Computed values

## NaMg2AlS4 (I-42m)
r²SCAN results
remark: doubtful
harmonic mean of the directional hole effective masses: 1.897 mₑ